DFT results

At the DD-r2SCAN level, the La_Hf-C_O associate in monoclinic HfO2 [P21/c] (on the O site with 4 Hf neighbours at a mean 2.20 Å, net spin 0 μB at charge -1 and 1 μB at charge -2, in a metastable form at charge -1) (remark: a lower electronic state was found) shows a configuration coordinate displacement ΔQ for the -1/-2 transition of 2.58 amu^½ Å and a peak atomic displacement for the -1/-2 charge-state pair of 0.15 Å.